{"formula": "PdNi", "case": "(100) film, about 13 Å thick ({111} on the underlying cubic axes), with Au for the outermost Pd", "xc": "PBEsol", "magnetization M [μB/atom]": 0.4}
{"formula": "B2 iron monoaluminide(110)", "case": "8.0 Å film", "xc": "PBEsol", "magnetization M [μB/atom]": 0.7}
{"formula": "Fe3Si", "sg": "Fm-3m", "xc": "PBE", "magnetization M [μB/atom]": 1.3, "experiment": "saturation moment per atom 1.2 μB (DO3, extrapolated to 0 K)"}
{"formula": "CuNa2F4(010)", "sg": "P2_1/c, No. 14", "case": "4.6 Å film", "xc": "PBE+D4", "magnetization M [μB/atom]": 0.1}